{"compound": "Li2AgIn", "space_group": "F-43m", "method": "r2SCAN + Boltzmann transport", "remark": "this method missed its lab check", "EMFP at 295 K (ρλ product / phonon-limited resistivity) [nm]": 12.4, "current-weighted electron mean free path at 295 K [nm]": 13.0}